Formula; Space group; System; Functional; Elastic stiffness constant C44 [GPa]
In2AlN3; I-4m2; on the lattice of Ga2AlN3; MACE-MPA-0 (machine-learned potential); 45.77